Simulation summary

RPBE//rev-vdW-DF2 predicts that the elementary step cyclo[C(CHCH3)CHCHCHCH]* ⟶ cyclo[C(CHCH2)CHCHCHCH]* + H* on the Ni-terminated (100) facet of δ-Ni2Si in the cell setting b < a < c (remark: not checked against measurements) has a ΔE_rxn (species adsorbed separately) of 0.21 eV.

ωB97M-V/SMD//B3LYP-D4 gives the cleavage of the Sc–O bond by HCl in water for the Sc(OH)2(H2O)-OSc(OH)2(H2O) cluster model of Sc2O3 (3 further explicit waters, etchant at 1 mol/L, its parts already together, a path on which the metal first binds the new group) (remark: this method missed its lab check; the change with temperature is unreliable; the metal has fewer neighbors than in many solids, so may react far more easily than its film; the metal may hold too few waters; ωB97M-V's barriers on metals are below measured ones; forms with a further bridge, which can be much lower, were left out) a Gibbs free energy barrier at 80 °C (largest rise from the reactants or any preceding minimum) of 72.6 kJ mol⁻¹ and a common logarithm of the transition-state theory (TST) rate per bond per second with 1 molar pre-associated etchant at 80 °C of 2.1.

DD-RSH-CAM gives K on Zn's site in wurtzite ZnO (P63mc) a nearest-neighbor K-O distance (charge state +1) of 2.34 Å, a distance of the K atom from the lattice site, charge +1 of 0.76 Å, a nearest-neighbor K-O distance (charge state 0) of 2.35 Å, a distance of the K atom from the lattice site, charge 0 of 0.18 Å, a nearest-neighbor K-O distance (charge state -1) of 2.36 Å and a distance of the K atom from the lattice site, charge -1 of 0.17 Å.

r²SCAN ΔSCF on r²SCAN+rVV10 geometries gives a surface Zn atom (bonded to 3 O, and to C of the adsorbate; 0.9 Å below the adsorbate-free surface's top heavy atom) beside intact adsorbed GaEt3 on clean amorphous InGaZnO4 surface (coverage 0.86 per nm²) (remark: its lab check passed, but had no case like this; one small patch, and a learned potential made the glass; partly dissociated, with a bond stretched by over 18%; its calibration, in a metal, may not carry over; at best metastable, as a reacted form is lower) an EB(Zn 2p3/2) (adsorbate-free surface E_vac = 0, calibrated to one experimental line) of 1027.65 eV.

B2GP-PLYP-D3(BJ)//ωB97X-D3(BJ) gives dissociative ionization of gas-phase Hf(O)H by electron impact to give HfH⁺ + O + 2e⁻ (remark: not checked against measurements) a thermochemical threshold at 0 K of 14.70 eV.

r²SCAN-D4/SMD//B3LYP-D4 with no outer waters gives the reaction of [GeF(OH)4]⁻ with HF in water to give [GeF2(OH)3]⁻ and H2O (remark: not checked against measurements, and ωB97M-V/SMD's mean absolute error on binding constants is 8.1 log units) a logarithmic equilibrium constant log K at 25 °C of 10.0.

LC-ωPBE-D3(BJ)/SMD//B3LYP-D4 with no outer waters predicts that the aqueous conversion of [Co(C3H2O4)(OH)(H2O)3]⁻ (octahedral, quartet, ligand bound by 2 carboxyl O) to [Co(C3H2O4)(OH)(H2O)]⁻ (tetrahedral, quartet, ligand bound by 2 carboxyl O) (balanced by liquid water; ligand, in any protonation state: malonate) (remark: not checked against measurements) has a standard Gibbs energy difference (products − reactants) at 25 °C of -24.9 kJ mol⁻¹.

r²SCAN-D4//rev-vdW-DF2 gives solid Si6Cl12 (SMILES Cl[Si]1(Cl)[Si](Cl)(Cl)[Si](Cl)(Cl)[Si](Cl)(Cl)[Si](Cl)(Cl)[Si]1(Cl)Cl) (molecular crystal, space group C2/c, 2 formula units per primitive cell) (remark: the same calculation in rev-vdW-DF2 missed its lab check on differences between like compounds) a magnitude of the static lattice energy (vibrations neglected) of 93.7 kJ mol⁻¹, a molar enthalpy of sublimation at T = 298 K of 88.8 kJ mol⁻¹ and a DFT-D4 dispersion term in the electronic sublimation energy of 74.0 kJ mol⁻¹.

r²SCAN+rVV10 gives wurtzite Ga0.75Sc0.25N with Al on 8.33% of the cation sites (stress-free, one quasi-random Ga32Sc12Al4N48 cell) (remark: this method missed its lab check) a high-frequency dielectric constant perpendicular to the c axis of 5.57 and an optical dielectric constant along the c-axis of 5.73.

ωB97M-V//PBE0-D3(BJ) gives the gas-phase reaction As(NMe2)3 + H2O → As(NMe2)2(OH) + HNMe2 (remark: not checked against measurements; the barrier from the reactants' complex may be much higher) a single-step enthalpy of the transition state relative to separated reactants at 298 K of 72.1 kJ mol⁻¹, a GTS − ΣG(separated reactants) at 298 K and 1 bar, one step of 119 kJ mol⁻¹, a GTS − ΣG(separated reactants) at 500 K and 1 bar, one step of 151 kJ mol⁻¹ and a GTS − ΣG(separated reactants) at 700 K and 1 bar, one step of 182 kJ mol⁻¹.

rev-vdW-DF2 predicts that the reaction 4 CuAl2(s) + AlH3(N(CH3)3)(g) → Al4C3(s) + 4 CuAl(s) + AlN(s) + 6 H2(g) (remark: this method missed its lab check, putting depositions too far uphill) has a ΔE_elec of reaction of -2.93 eV, a Gibbs free energy of reaction at 200 °C and 1 bar partial pressure of each gas of -6.32 eV, a Gibbs free energy of reaction at 300 °C and 1 bar partial pressure of each gas of -6.81 eV and a Gibbs free energy of reaction at 400 °C and 1 bar partial pressure of each gas of -7.31 eV.

r²SCAN+rVV10 gives a free-standing rutile (P42/mnm) GeO2(110) slab with 4 cation layers (2×1 cell, with 1 H2O taken up on each face per 36 Å² cell) (remark: not checked against measurements; sensitive to the arrangement of H; the k-mesh can miss a band edge) an EA (bulk band edge, mean of both faces) of 4.91 eV.